DFT results

GGA-PBE predicts that Hf5Nb3N8 [P2/m] (-0.5% uniaxial strain along [100]) has a density of states within about 0.4 eV of the Fermi energy of 0.321 states/eV per atom, a strain energy E_s of 0.311 meV atom⁻¹ and a uniaxial tensile stress (negative in compression) of -1.649 GPa. r²SCAN predicts that trigonal PbTa4C4Sn [P3m1] has a mean atomic volume of 17 Å³ per atom. PBE+U predicts that orthorhombic titanium(III) phosphate [Cmcm] (biaxial ε_∥ = -0.5%, (010) plane) (remark: doubtful) has a density of states within about 0.4 eV of the Fermi energy of 0.111 states/eV per atom. GGA-PBE gives trigonal ordered Sc0.25In0.5Ga0.25N [P3m1] (at 2.5 GPa) a mean atomic volume of 14 Å³ per atom. GGA-PBEsol predicts that rhombohedral barium titanate (remark: doubtful: it includes the strain energy of another functional's geometry) has a relative total energy (P4mm phase taken as zero) of -1.05 meV atom⁻¹. DFT-LDA predicts that tetragonal ordered In0.5Ga0.25Al0.25P [P-4m2] has a mean atomic volume of 22 Å³ per atom. r²SCAN predicts that hexagonal InGaTe3 [P63/mmc] has a mean atomic volume of 32 Å³ per atom. WC gives Ti7C3N4 [I4mm] (+3% biaxial strain in the (001) plane) a density of states within about 0.4 eV of the Fermi energy of 0.338 states/eV per atom. GGA-PBE gives monoclinic Hf3Co2Cu2Sn4 [C2/m] a formation energy from the elements of -0.2 eV atom⁻¹. r²SCAN predicts that trigonal Ga2InSbAs2 [P3m1] has a formation energy from the elements of -0.3 eV atom⁻¹. GGA-PBEsol gives Mn2SSe [P-6m2] (remark: doubtful) a formation energy from the elements of -0.5 eV atom⁻¹. r2SCAN+rVV10 gives monoclinic VFeP2S6 [C2] (biaxial ε_∥ = +2%, (001) plane) a maximum spin magnetic moment on a single atom of 3.324 μB.